monoclinic O2Zr, substitutional hafnium impurity at the zirconium site paired with an oxygen vacancy, charge 0, on the O site with 4 Zr at 2.15 to 2.27 Å; r2SCAN (remark: such values missed their lab check, which had only other elements); initial-state Zr 3d binding-energy shift from the perfect crystal (mean over 2 atoms 2.7 Å from the defect's centre): -0.43 eV; initial-state Zr 3d binding-energy shift from the perfect crystal (one atom 3.1 Å from the defect's centre): -0.23 eV; initial-state Zr 3d binding-energy shift from the perfect crystal (one atom 3.4 Å from the defect's centre): -0.01 eV